- Mg2HgZnS4 (I-42m): DFT-r2SCAN Voigt–Reuss–Hill shear modulus 22.07 GPa, VRH-averaged elastic modulus E 59.35 GPa, elastic modulus C11 82.28 GPa, elastic modulus C12 56.45 GPa, elastic modulus C13 54.79 GPa, elastic modulus C33 76.92 GPa
- HfAu5 (Cmmm): SevenNet-l3i5 (machine-learned potential) Voigt–Reuss–Hill shear modulus 13.26 GPa, VRH-averaged elastic modulus E 38.56 GPa, polycrystalline Poisson's ratio ν (Hill average) 0.454, longitudinal wave speed cL in a polycrystal 2.993 km/s, transverse sound velocity vt of the polycrystalline aggregate 0.871 km/s, Debye temperature (elastic) 112.0 K
- Hf6Al2N (Fm-3m): PET-OMat-S (machine-learned potential) Voigt–Reuss–Hill shear modulus 55.58 GPa, VRH-averaged elastic modulus E 146.3 GPa, elastic modulus C11 180.7 GPa, elastic modulus C12 108.2 GPa, elastic modulus C44 73.97 GPa, polycrystalline Poisson's ratio ν (Hill average) 0.316
- Ca6Ir6Al2Ga (Immm): PET-OMat-S (machine-learned potential) Voigt–Reuss–Hill shear modulus 39.02 GPa, VRH-averaged elastic modulus E 102.4 GPa, Γ-point frequency of the computational cell's topmost phonon branch 363.3 1/cm, energy relative to the composition-weighted average of Ca2Ir2Ga and Ca2Ir2Al in their Immm forms -0.323 meV per atom, polycrystalline Poisson's ratio ν (Hill average) 0.312, longitudinal wave speed cL in a polycrystal 4.203 km/s